DFT results

HfCo6Ge4Si2 (P312), Pb-on-Ge substitution (Pb(Ge)) (site 1 of 3), sublattice concentration 1/12; r²SCAN; substitution energy E_sub 2.93 eV
chalcopyrite silver aluminum selenide (I-42d), In-on-Al substitution (In(Al)), sublattice concentration 1/10; r²SCAN+rVV10; substitution energy E_sub 0.90 eV
anatase TiO2 (I41/amd), Mg substituting for Ti, 1 in 10; LDA (remark: doubtful: it includes the strain energy of another functional's geometry); substitution energy E_sub 6.28 eV
ZrTi2NbN4 (zirconium titanium niobium nitride) (P4mm), Sn-on-Ti substitution (Sn(Ti)) (site 1 of 2), sublattice concentration 1/8; r²SCAN; substitution energy E_sub 6.53 eV
Sn4Si4CGe7 (P1), Ga-on-Si substitution (Ga(Si)) (site 4 of 4), sublattice concentration 1/8; r²SCAN; substitution energy E_sub -0.09 eV
MgMoRh2 intermetallic (P4/mmm), Cd-on-Mg substitution (Cd(Mg)), sublattice concentration 1/8; PBEsol; substitution energy E_sub 0.45 eV
Al8C3N4 (R-3m), Be-on-Al substitution (Be(Al)) (next to 3 C), sublattice concentration 1/24; r²SCAN; substitution energy E_sub 1.11 eV
WZ indium phosphide, Ge-on-P substitution (Ge(P)), sublattice concentration 1/18; AM05 (remark: doubtful: it includes the strain energy of another functional's geometry); substitution energy E_sub 1.47 eV
monoclinic scandium oxide, La-on-Sc substitution (La(Sc)) (site 3 of 3), sublattice concentration 1/12; r²SCAN; substitution energy E_sub 1.80 eV
Ti4Rh3Co intermetallic (P4/mmm), Hf-on-Ti substitution (Hf(Ti)) (13-fold site), sublattice concentration 1/16; MACE-MPA-0 (machine-learned potential); substitution energy E_sub 0.07 eV
TaW3S4Se4 (Pmm2), Sb-on-Se substitution (Sb(Se)) (next to 3 W), sublattice concentration 1/8; LAK (remark: doubtful: it includes the strain energy of another functional's geometry); substitution energy E_sub 2.28 eV
NbW2MoB4 (niobium tungsten molybdenum boride) (Amm2), C-on-B substitution (C(B)) (site 1 of 3), sublattice concentration 1/12; r²SCAN; substitution energy E_sub 2.42 eV
Ti2TaMoCo8 (Pmm2), V substituting for Ti (next to 12 Co, 2 Ta and 2 Ti), 1 in 4; r²SCAN+rVV10 (remark: doubtful: it includes the strain energy of another functional's geometry); substitution energy E_sub 0.66 eV
Al6Ge5 (aluminum germanide) (R-3c), Au-on-Ge substitution (Au(Ge)) (6-fold site), sublattice concentration 1/20; PBEsol (remark: doubtful); substitution energy E_sub -0.26 eV
α-PbO2-type germanium dioxide, B-on-Ge substitution (B(Ge)), sublattice concentration 1/8; PBEsol; substitution energy E_sub 2.08 eV
NbRhCu4 (F-43m), V substituting for Nb, 1 in 4; r²SCAN-L; substitution energy E_sub 0.99 eV
Ba3Ag2 intermetallic (R-3), Ca-on-Ba substitution (Ca(Ba)) (14-fold site), sublattice concentration 1/18; r²SCAN; substitution energy E_sub -0.15 eV
In7P3As3Sb (Imm2), Se-on-P substitution (Se(P)) (site 2 of 3), sublattice concentration 1/6; r²SCAN+SOC (remark: doubtful: it includes the strain energy of another functional's geometry); substitution energy E_sub 0.17 eV
TiAl5 intermetallic (C2/m), In-on-Al substitution (In(Al)) (site 1 of 3), sublattice concentration 1/30; PET-MAD-S 1.6 (machine-learned potential); substitution energy E_sub 0.74 eV
Ca2Pd4SnSi3 (P-4m2), As substituting for Sn, 1 in 4; PBEsol; substitution energy E_sub -0.05 eV
SrMgTiPt2 (I-4m2), Cd substituting for Mg, 1 in 5; optB88-vdW (remark: doubtful: it includes the strain energy of another functional's geometry); substitution energy E_sub 0.72 eV
Cs3YF6 (P-1), Cl substituting for F (site 1 of 3), 1 in 18; HSE06; substitution energy E_sub 1.83 eV
Ga5BAs6 (P1), Si-on-As substitution (Si(As)) (site 5 of 6), sublattice concentration 1/24; HSE06 (remark: doubtful); substitution energy E_sub 1.28 eV
InZnBr3 (indium zinc bromide) (P1), Ag-on-Zn substitution (Ag(Zn)) (site 1 of 2), sublattice concentration 1/6; PET-OMat-S (machine-learned potential); substitution energy E_sub 1.59 eV